First-principles data

| Formula | Space group | System | Theory | Result |
|---|---|---|---|---|
| lithium niobate-type MgTiO3 | - | scandium-for-titanium substitution, sublattice concentration 1/8 | optB86b-vdW | total spin moment per cell 0.984 Bohr magnetons; largest on-site spin moment 0.105 Bohr magnetons |
| Rh4Ni3PtGe4 | P-43m | - | r²SCAN | ρ_calc 10.06 g/cm³; mean nearest-neighbour distance 2.417 angstrom; a 5.616 angstrom; average distance from Pt to its 4 nearest neighbors 2.475 angstrom; average distance from Ni to its 4 nearest neighbors 2.418 angstrom |
| Ba6GaSb2 | P31m | neutral gallium-on-antimony antisite, simulation box of 27 atoms | optPBE-vdW | density of states within about 0.4 eV of the Fermi energy 0.870 states/eV per atom |
| MgCoGa2 | P2_1/c | (010) surface, 10.7 Å thick film | r²SCAN | theoretical bandgap 0.0 eV |